First-principles data

When the reaction MoH2Cp2(g) + 3 SiH3Cl(g) → MoSi2(s) + cyclo[CH(SiCl3)CHCHCHCH](g) + CpH(g) + 5 H2(g) is calculated with RPBE//rev-vdW-DF2 (remark: this method missed its lab check, putting depositions too far uphill), the electronic energy change of the reaction, ΔE is -1.46 eV, the free energy change of the reaction at 200 °C, 1 bar of each gas is -3.08 eV, the free energy change of the reaction at 300 °C, 1 bar of each gas is -3.39 eV and the free energy change of the reaction at 400 °C, 1 bar of each gas is -3.71 eV.
We ran HSE06 on r²SCAN geometries on an O atom (bonded to 3 In and 1 Ga; 3.76 Å from the defect) at interstitial H (charge -1; as a hydroxyl; nearest metals Zn at 2.6 Å, In at 2.8 Å, Ga at 2.8 Å, In at 2.8 Å and Zn at 2.9 Å) in amorphous In-Ga-Zn oxide (In:Ga:Zn = 3:1:2) (remark: such values missed their lab check; a learned potential made the glass; it may ionize in a larger cell; metals trap two of the electrons, and in HSE06 such forms are almost never as stable as charge +1) and found that its nuclear quadrupole coupling constant C_Q of ¹⁷O is -2.73 MHz.
When the reaction P-O + HBr → P-Br + H-O of one molecule with one P-O bond in Si$_{28}$B$_6$P$_4$O$_{75}$ model of BPSG with three B and two P for every 14 Si (one bond, 1.58 Å, low-TS and low-product site, attacked P: 4 O, leaving O: 1 P, 1 Si, at 137° to the bond) is calculated with r²SCAN on r²SCAN+rVV10 geometries (remark: the same calculation in r2SCAN+rVV10 missed its lab check on reaction energies; the glass is a bond-switching model), the ΔE$_r$ with respect to the isolated gas molecule and the empty glass host (exothermic if < 0) is 0.23 eV.
We ran PBEsol on HSE06 geometries on the (Mg$_{Al}$ + Mg$_{Al}$) complex in sapphire (Al$_2$O$_3$) (charge -1, spin 1/2, about C1 symmetry, nucleus: Al with 6 O at 1.83 to 1.95 Å, 1.95 Å from the atom with the most spin) and found that its quadrupole coupling constant C$_Q$(²⁷Al) is 2.65 MHz and its Voronoi spin population of the atom is -0.003 electrons.
When grain boundary diffusion of Mn along the Σ5 (310)[001] symmetric tilt grain boundary in fcc Cu is calculated with RPBE (remark: the same calculation in r2SCAN missed its lab check), the migration energy of the Mn–vacancy pair on Cu sites along [001] is 0.94 eV, the migration energy of the Mn–vacancy pair on Cu sites along [1-30] is 0.96 eV, the migration energy of the Mn interstitial or interstitialcy along [001] is 0.93 eV and the migration energy of the Mn interstitial or interstitialcy along [1-30] is 1.03 eV.
When a Sr$_{Hf}$ center in ZrHfO$_4$ [Pc, #7] (net magnetization 1 μB (q = +1), 0 μB (q = 0)) is calculated with HISS (remark: the same atoms are lower as another defect; such barriers missed their lab check, and real ones can be far lower), the classical barrier to electron trapping by the defect in charge state +1, from configuration-coordinate curves is 2.50 eV and the Marcus electron-capture barrier, q = +1 is 2.48 eV.
We ran r²SCAN on CuAl2 [I4/mcm] (C16 structure, in shear on (110) along [1-11], other stresses relaxed) and found that its shear modulus G at small strain is 54 GPa.
When an O atom (bonded to 3 In and 1 Ga at 1.98 to 2.25 Å) in a-In-Ga-O (cation ratio In:Ga = 1:2) (defect-free quenched configuration #3) is calculated with r²SCAN with semicore states (remark: such values missed their lab check; a learned potential made the glass), the nuclear quadrupole coupling constant C_Q of ¹⁷O is -2.29 MHz.
We ran RPBE//rev-vdW-DF2 on the reaction MoO2(acac)2* → MoO2(acac)* + acac* on Mo(110) precovered with 24.0 B per nm² (1.75 nm² cell, acac: acetylacetonate) (remark: a ligand has nearly left the adsorbed molecule; the search may have missed a lower arrangement of the layer; the saddle is mainly another motion than the bond's breaking) and found that its intrinsic activation energy of the surface step, from the adsorbed reactant is 1.43 eV.
When the reaction O-H* + Ti(NMe2)4 → O-Ti(NMe2)3* + HNMe2 (first ligand exchange) on GaAs(110), with one OH on each top Ga and one H on each top As (1.35 nm² cell) is calculated with r²SCAN+rVV10 (remark: this method missed its lab check on barriers; the path ends above the lowest product, and the step's own rise may be far lower), the overall kinetic barrier for reaction and desorption (largest cumulative climb between any state and a later one) is 0.26 eV.
We ran PBE0-D3(BJ)//ωB97X-D3(BJ) on the SiH(CH$_3$)$_2$(N(CH$_3$)$_2$) + SiH$_3$CH$_3$ product channel of the gas-phase SiH(CH$_3$)$_3$ + SiH$_3$N(CH$_3$)$_2$ reaction (remark: not checked against measurements) and found that its activation enthalpy at 298 K relative to the separated reactants on the singlet surface is 181.2 kJ mol⁻¹.
When the reaction O-BMe2* + O3 → O-BMe(OOOMe)* (oxidant's insertion; following O-H* + BMe3 → O-BMe2* + CH4; the grafted B is bonded to one O of the surface) on hydroxylated α-cristobalite SiO$_2$(101) with 4.9 single silanols per nm² (1.63 nm² slab cell) is calculated with r²SCAN+rVV10 (remark: not checked against measurements; other bonds change too), the reaction energy relative to the separated reactants is -3.30 eV.
We ran PBEsol on HSE06 geometries on Mg on Hf's site next to Sn on Hf's site in monoclinic HfO2 [P21/c] (charge -1, spin 1/2, about C1 symmetry, nucleus: Mg with 6 O at 2.01 to 2.25 Å, part of the defect, 2.17 Å from the atom with the most spin) (remark: this charge is never the stable one) and found that its ²⁵Mg nuclear quadrupole coupling constant is 3.88 MHz and its Voronoi spin population of the atom is -0.003 electrons.
We ran r²SCAN on H interstitial in amorphous In-Sn-Zn-O (In:Sn:Zn = 3:1:2) (averaged over O sites coordinated by 1 In, 1 Sn and 1 Zn) (remark: a learned potential made the glass; not checked against measurements) and found that its ΔE$_{site}$ relative to the average oxygen site (charge +1) is -0.25 eV.
We ran a collision-limit estimate on CCSD(T)//PBE0-D3(BJ) on the gas-phase reaction LaCp2(NH2) → LaCp2 + NH2 (remark: not checked against measurements; a large T1 diagnostic) and found that its upper-limit estimate of log10(k$_∞$ / s⁻¹) at T = 200 °C is -26.1, its upper-limit estimate of log10(k$_∞$ / s⁻¹) at T = 300 °C is -18.5 and its upper-limit estimate of log10(k$_∞$ / s⁻¹) at T = 400 °C is -13.1.
When Be on Ga's site next to Ca on Ga's site in wurtzite GaN [P63mc] (charge -1, spin 1/2, about C1 symmetry, nucleus: Ca with 4 N at 2.20 to 2.25 Å, part of the defect, 2.25 Å from the atom with the most spin) is calculated with r²SCAN on HSE06 geometries (remark: the isotropic part lacks core polarization), the isotropic hyperfine coupling constant a$_{iso}$ of ⁴³Ca is -18.5 MHz and the anisotropic ⁴³Ca hyperfine constant b (A∥ = a + 2b) is -6.80 MHz.
When a Zn atom (in C2H5Zn; bonded to C, and to P of the surface) of the adsorbed product of the step ZnEt2 → ZnEt* + Et* on clean InP(110) (surface concentration Γ = 0.68 nm⁻²) is calculated with HSE06 ΔSCF on r²SCAN+rVV10 geometries (remark: not checked against measurements; the product may have lower forms), the Zn 2p3/2 core-level binding-energy shift relative to Zn with 2 C neighbours in gaseous DEZ is -0.89 eV.
We ran optB88-vdW//rev-vdW-DF2 on Co(CH3N(CH2)CH2CH2N(CH3)CH3) adsorbed on Al/Co-terminated CoAl(110) precovered with 2.2 I per nm² (simulation cell of 0.91 nm² in the surface plane) (remark: the same calculation in rev-vdW-DF2 missed its lab check on clean surfaces) and found that its ΔE$_{form}$ (ref. Co(s), CH$_4$(g), NH$_3$(g), H$_2$(g)) is 5.05 eV and its weakening of adsorption relative to the clean surface (positive if weaker) is -0.09 eV.
We ran r²SCAN+rVV10 on a Cl atom (in Cl2Si; bonded to Si; one of 2 alike) of the adsorbed product of the step O-H* + O-SiCl3* → (O)2SiCl2* + HCl (earlier: SiCl4 binds at O-H and loses Cl as HCl) on InGaZnO$_4$ (amorphous, 6.9 surface OH per nm²) (surface concentration Γ = 0.86 nm⁻²) (remark: one small patch, and a learned potential made the glass; the surface is metastable, as it has a lower form; the product may have lower forms) and found that its d(Cl–Si) is 2.03 angstrom and its height above the topmost non-hydrogen atom of the adsorbate-free surface is 2.1 angstrom.
When an As$_{i}$ center in cubic Zn$_3$MgSe$_4$ [P-43m, #215] (ordered alloy) is calculated with HSE, the nearest-neighbour As–Zn distance, charge state +1 is 2.35 angstrom and the nearest-neighbour As–Zn distance, charge state -1 is 2.36 angstrom.
When the reaction Rh(C2H4)2(acac)* → Rh(CH3C(O)CHC(CH2)O)(C2H4)2* + H* on Rh(111) precovered with 15.9 Zn per nm² (1.57 nm² cell, acac: acetylacetonate) is calculated with rev-vdW-DF2 (remark: this method missed its lab check on clean surfaces' barriers; it binds differently on the clean surface), the ΔE$_{TS}$ relative to the clean surface (gas-phase reference for both) is 2.73 eV.
We ran HISS on interstitial H near the Si$_2$N$_2$O/Si(001) interface (z = 0.1 Å into a-Si$_2$N$_2$O (z = 0 at interface 2), nearest bonded atoms 1 N at q = +1 and 1 Si at q = -1) (remark: one site in one model; its depth differs with its charge; the same calculation in HSE06 missed its lab check) and found that its defect effective U parameter centered on charge state 0 is -0.97 eV.
When ZrO$_2$:Y,Nb (6.25 and 6.25 cat%, respectively) in the monoclinic P21/c phase (lattice-matched to the polar phase's (001) plane under +2% biaxial strain, own minimum-energy orientation, cation disorder from a single Zr$_{28}$Y$_2$Nb$_2$O$_{64}$ SQS) is calculated with r²SCAN+rVV10 (remark: not checked against measurements), the energy difference from the polar Pca2_1 film, E − E$_{film}$(Pca2_1) is -56.7 meV per formula unit.
When the etch step (*Si)2(*SiF)SiF → the surface without it + SiF2(g) (SiF2 leaving, with its neighbour's F; biaxially strained by -2%) on Si(100)-(2×1):F with one F per dimer atom (periodic slab with a lateral area of 1.14 nm²) is calculated with r²SCAN+rVV10 (remark: for the first to leave a perfect terrace), the Δμ per cell along the outward normal (final minus initial surface, any gaseous product removed) is 0.21 e Å.